In$_{6}$Ga$_{2}$P$_{3}$As$_{5}$ (P1), neutral As-site vacancy (site 2 of 5), periodic cell with 32 atoms by optB88-vdW (remark: doubtful) → M$_{tot}$ per cell 0.001 μ_B, maximum site-projected spin moment 0.000 μ_B
SrCdSbBr (R-3m), Se incorporated on the Sb sublattice, 1/8 substitution by DFT (LDA) (remark: doubtful) → M$_{tot}$ per cell 0.417 μ_B, maximum site-projected spin moment 0.047 μ_B
MnPd12Au3 (P4/mmm), Zn substituting for Pd (site 5 of 5), 1 in 24 by r2SCAN+rVV10 (remark: doubtful) → M$_{tot}$ per cell 11.4 μ_B
24R-SiC (R3m), Li substituting for Si (site 4 of 8), 12.5% Li by DFT-r2SCAN (remark: doubtful: the moment doesn't fit the electron count, so bands are partly filled on this k-mesh) → M$_{tot}$ per cell 0.863 μ_B, maximum site-projected spin moment 0.351 μ_B